Simulation summary

At the r2SCAN level, a Zn atom (bonded to 4 O; 2.98 Å from the defect) at an O vacancy (charge +2; the missing O was bonded to 2 In and 2 Ga; nearest metals Ga at 2.2 Å, In at 2.3 Å, Ga at 2.3 Å, In at 2.7 Å and Zn at 3.0 Å) in amorphous InGaZnO4 (remark: not checked against measurements; a learned potential made the glass; includes a lasting rearrangement of the glass; without the cell's charged background, about 0.2 eV higher per unit of positive charge; with the core hole its sign may differ) shows an initial-state ΔBE(Zn 1s) vs. the Zn mean in the defect-free film of 0.03 eV and a ΔE_B(Zn 1s, initial state) with respect to the same site in the defect-free cell of 0.07 eV.